With GFN1-xTB (tight binding), we obtain for a sheet of platinum(IV) sulfide (PtS2) a calculated band gap of 1.50 eV. Calculations on HfO6Pb2Ti in #99 with HSE yield a calculated band gap of 3.56 eV.